SiBr$_3$CH$_3$* → SiBr$_2$CH$_3$* + Br* on the Si/Ti-terminated C54-TiSi$_2$(131) surface (lattice parameters a < b < c) was studied in rev-vdW-DF2, where its Si–Br distance in the transition state, breaking bond equals 2.51 Å, its absolute value of the transition-state imaginary frequency, frozen slab equals 43 cm^-1, its net QTAIM charge on the adsorbate in the transition state equals -0.48 e and its ΔZPE‡ (forward) equals -0.03 eV.